Calculated properties

Crystal & Symmetry & Functional & Result \\
\hline
alpha-lanthanum metaborate & - & r2SCAN meta-GGA & formation energy -2.98 eV per atom \\
ordered In$_{0.75}$Ga$_{0.25}$P & I$\bar{4}$2m & r2SCAN meta-GGA & density 4.60 g/cm³; energy above competing phases 11 meV/atom; cohesive energy 3.35 eV/atom \\